Simulation summary

We ran ωB97X-D3(BJ) on gaseous TeHF⁺ (doublet, cation of: fluorohydridotellurium) and found that its r(Te-H) is 1.664 Å, its r(Te-F) is 1.840 Å and its θ(F–Te–H) is 94 degrees. When gaseous TeH⁻ (singlet, anion of: tellurium monohydride) is calculated with ωB97X-D3(BJ), the r(Te-H) is 1.661 Å.